vdW-DF2 run on HfCp(NMe2)3 adsorbed on bare Ni(111), coverage 1.20 per nm², intact (remark: partly dissociated, with a bond stretched by over 18%) finished: d_min(Hf_ads-Ni_surf) = 2.77 Å